Simulation summary

In3GaAl3P7 (R3m) (-2% biaxial strain in the (0001) plane) was studied in r2SCAN-L, where its computed smallest direct gap equals 1.502 eV. Within HSE06, I6In2LaNa (R3) (uniaxially strained by -4.5% along [0001]) is found to have a computed band gap of 3.51 eV. CdCu2Se4Sn (Ama2) was studied in r2SCAN, where its near-Fermi-level density of states (DOS, window half-width ≈ 0.4 eV) equals 0.327 states/eV per atom and its ΔE vs. I-4 order equals 67.86 meV/atom. Cu2CdGeTe4 (I-4) was studied in MACE-MPA-0+D3(BJ) (machine-learned potential) (remark: without LO-TO splitting), where its highest optical phonon frequency at Γ equals 193 1/cm. NbPdTa (P4/nmm) (-4.5% isotropic strain within the (001) plane) was studied in LDA, where its near-Fermi-level density of states (DOS, window half-width ≈ 0.2 eV) equals 0.725 states/eV per atom. ZrAl3-type InPd3 (uniaxially strained by +1% along [001]) was studied in PBEsol, where its average volume per atom equals 15.6 Å³/atom. Within r2SCAN, Cu2MgGeS2Te2 (C2) is found to have a formation enthalpy of -0.51 eV per atom. CuLa2O2PdSb2 (P-4m2) was studied in HSE06, where its computed band gap equals 0.00 eV. Within PET-OMat-S (machine-learned potential), Ag3Co3CuPt (P-4m2) is found to have a Voigt–Reuss–Hill shear modulus of 27.02 GPa, an E_Hill of 76.23 GPa, an elastic tensor component C11 of 154.8 GPa, an elastic tensor component C12 of 147.0 GPa, an elastic tensor component C13 of 123.5 GPa and an elastic tensor component C33 of 178.6 GPa. MgO4V2 (R3m) was studied in PBEsol (remark: not the ground state; doubtful), where its formation enthalpy equals -2.41 eV per atom. Within r2SCAN, RuGa2 (P4/mmm) is found to have a calculated density of 7.962 g/cm³, an average nearest-neighbor distance of 2.536 Å, an a of 4.198 Å, a c-axis length of 2.847 Å and a ⟨d_NN⟩ (Ga site, 15-fold coordination) of 3.218 Å. Within AK13, Cd5Hg2S6Se (R3m) is found to have a direction-averaged hole mass m_h (harmonic mean) of 0.506 m0. Within r2SCAN, RaN2 (C2/c) (-1.5% biaxial strain in the (010) plane) is found to have a longest Ra bond length in the first coordination shell of 3.141 Å and an ε_zz (z normal to the (010) plane) of 1.556 %. Within HSE06, ordered Cs0.25Rb0.75Na0.5Li0.5Te (Fmm2) is found to have an electron effective mass m* of 0.24 m0. Within optB88-vdW, Ti3Mo5 (Pbam) is found to have a near-Fermi-level density of states (DOS, window half-width ≈ 0.4 eV) of 0.938 states/eV per atom. W3Nb3Pt2 (Pmm2) was studied in LDA, where its near-Fermi-level density of states (DOS, window half-width ≈ 0.2 eV) equals 1.169 states/eV per atom.